Calculated properties

In₂O₃ in the amorphous state, In atom (with a share of the trapped electrons; neighbours O at 2.12, 2.19, 2.21 and 2.30 Å; nearest metal In at 2.99 Å; 3.92 Å from the defect) at interstitial H (charge -1; as a hydroxyl; nearest metals In at 2.6 Å, In at 2.7 Å, In at 2.7 Å, In at 3.2 Å and In at 3.2 Å); HSE06 on r2SCAN geometries (remark: such values missed their lab check, which had only other elements; a learned potential made the glass; it may ionize in a larger cell; metals trap two of the electrons, and in HSE06 such forms are almost never as stable as charge +1; includes a lasting rearrangement of the glass); quadrupole coupling C_Q of ¹¹⁵In 170 MHz; field-gradient asymmetry η 0.79
low-density amorphous structure of InGaZnO₄ at 5.53 grams per cubic centimetre, In atom (bonded to 6 O; 3.83 Å from the defect) at an O vacancy (charge 0; the missing O was bonded to 2 In and 2 Zn; nearest metals In at 1.6 Å, In at 1.9 Å, Zn at 2.4 Å, Zn at 3.1 Å and Ga at 3.6 Å); LAK on r2SCAN geometries (remark: such values missed their lab check, which had only other elements; a learned potential made the glass; the sign means little, as η is near 1); quadrupole coupling C_Q of ¹¹⁵In 114 MHz